[DFT-PBEsol] BaZn2Bi2 (P-3m1), (10-11) surface, 3.6 Å film: surface energy σ = 0.36 J/m2
[hybrid DFT (HSE06)] Sc2HfCu (P4/mmm), (110) surface, 4.4 Å film (remark: doubtful: it includes the strain energy of another functional's geometry): surface energy σ = 1.23 J/m2
[DFT (r2SCAN)] W2B (ditungsten boride) (I4/mcm, no. 140), (101) slab, film thickness 9.0 Å: surface energy σ = 3.49 J/m2
[DFT-PBEsol] CuPt-ordered GaP0.5As0.5 (R3m, no. 160), (11-20) slab, film thickness 5.9 Å: surface energy σ = 0.81 J/m2
[DFT (LDA)] CuZn3Ga (Cmcm, no. 63), (010) slab, film thickness 5.7 Å (remark: doubtful: it includes the strain energy of another functional's geometry): surface energy σ = 1.55 J/m2
[DFT (r2SCAN)] BaV2O6 (barium metavanadate) (C2/m, no. 12), (010) slab, film thickness 7.5 Å: surface energy σ = 0.28 J/m2
[DFT-PBEsol] Ta3Nb4Mn (P4/mmm, no. 123), (110) slab, film thickness 11.3 Å: surface energy σ = 2.49 J/m2
[HISS] SrGa2Al (Pnma, no. 62), (001) slab, film thickness 11.4 Å (remark: doubtful: it includes the strain energy of another functional's geometry): surface energy σ = 0.88 J/m2
[DFT-PBEsol] RbGeSbBr6 (P312), (11-20) surface, 3.6 Å film: surface energy σ = 0.16 J/m2
[PET-MAD-S 1.6+D3(BJ) (machine-learned potential)] SrTaF7 (P2_1/m, no. 11), (010) slab, film thickness 7.2 Å: surface energy σ = 0.40 J/m2
[hybrid DFT (HSE06)] TaNiSi (R-3m, no. 166), (10-11) slab, film thickness 13.2 Å (remark: doubtful: it includes the strain energy of another functional's geometry): surface energy σ = 2.40 J/m2
[DFT (r2SCAN)] LaCuCoP2 (I-4m2, no. 119), (100) slab, film thickness 5.9 Å (remark: doubtful): surface energy σ = 1.26 J/m2
[PET-OMAD-S (machine-learned potential)] Nb2CuSi2 (Immm, no. 71), (100) slab, film thickness 7.3 Å: surface energy σ = 2.48 J/m2
[DFT-PBEsol] RhCo4 (R-3m), (10-11) surface, 6.6 Å film: surface energy σ = 2.75 J/m2
[MACE-MPA-0 (machine-learned potential)] fluorite-type PtSn2 (Fm-3m), (110) surface, 11.4 Å film: surface energy σ = 0.61 J/m2
[HISS] SrTcO3 (C2/m, no. 12), (100) slab, film thickness 12.2 Å (remark: doubtful: it includes the strain energy of another functional's geometry): surface energy σ = 0.47 J/m2
[DFT-PBEsol] HfCu2 (P6/mmm, no. 191), (11-20) slab, film thickness 6.3 Å: surface energy σ = 2.24 J/m2
[DFT-PBEsol] NbMoCo4 (P-3m1, no. 164), (10-10) slab, film thickness 12.1 Å: surface energy σ = 2.99 J/m2
[r2SCAN+SOC] MgY2Rh3 (P-3m1, no. 164), (10-10) slab, film thickness 12.1 Å (remark: doubtful: it includes the strain energy of another functional's geometry): surface energy σ = 1.62 J/m2
[hybrid DFT (HSE06)] V5Sn (Cmmm), (100) surface, 4.3 Å film (remark: doubtful: it includes the strain energy of another functional's geometry): surface energy σ = 2.19 J/m2
[hybrid DFT (HSE06)] Cs2TeCl4Br2 (I4/mmm, no. 139), (100) slab, film thickness 15.1 Å: surface energy σ = 0.07 J/m2
[PET-OMAD-S (machine-learned potential)] YPt2GaSi (P4/nmm, no. 129), (100) slab, film thickness 8.3 Å: surface energy σ = 1.31 J/m2
[HSE12] BaFeRhAs2 (I-4m2, no. 119), (100) slab, film thickness 7.9 Å (remark: doubtful: it includes the strain energy of another functional's geometry): surface energy σ = -0.23 J/m2
[DFT (r2SCAN)] MgPd2 (Pnma, no. 62), (001) slab, film thickness 16.2 Å: surface energy σ = 1.50 J/m2